Simulation summary

At the r²SCAN ΔSCF on r²SCAN+rVV10 geometries level, an N atom (in AlCl2H5HfN3; bonded to 2 H and Hf) of the adsorbed product of the step Hf-N-H* + AlCl3 → Hf-N-AlCl2* + HCl (earlier: HfCl4 binds at N-H and loses Cl as HCl, then NH3 replaces the grafted group's Cl with NH2, releasing HCl (three times)) on β-Si₃N₄(0001) slab terminated by 6.0 NH₂ and 6.0 NH per square nanometer of surface (surface coverage 0.67 nm⁻²) (remark: not checked against measurements; the product may have lower forms) shows a core-level N 1s binding-energy shift (relative to N bonded to 3 H in gaseous NH3) of -4.77 eV, an initial-state part of the N 1s shift (relative to N bonded to 3 H in gaseous NH3) of -2.14 eV and a final-state (screening) part of the N 1s shift (relative to N bonded to 3 H in gaseous NH3) of -2.63 eV. At the r²SCAN ΔSCF on r²SCAN+rVV10 geometries level, an N atom (in CH4Cl2HfN; bonded to H, C and Hf; accepting an H bond from O) of the adsorbed product of the step O-HfCl3* + MeNH2 → O-HfCl2(NHMe)* + HCl (earlier: HfCl4 binds at O-H and loses Cl as HCl) on (101) surface of α-cristobalite SiO₂ with a single-silanol density of 4.9 nm⁻² (surface coverage 0.61 nm⁻²) (remark: not checked against measurements; the product may have lower forms) shows a core-level N 1s binding-energy shift (relative to N bonded to 2 H and C in gaseous MeNH2) of -1.32 eV, an initial-state part of the N 1s shift (relative to N bonded to 2 H and C in gaseous MeNH2) of 0.75 eV and a final-state (screening) part of the N 1s shift (relative to N bonded to 2 H and C in gaseous MeNH2) of -2.07 eV.